Simulation summary

## SnBiSbTe<sub>4</sub>, nanosheet
HSE06 results
remark: doubtful: the step to a band edge, which was taken from another method's bands, may not hold here
calculated minimum direct energy gap: 0.981 eV

## molybdenum(IV) telluride (MoTe<sub>2</sub>), nanosheet, +0.5% biaxial strain in its plane
LDA results
calculated minimum direct energy gap: 1.018 eV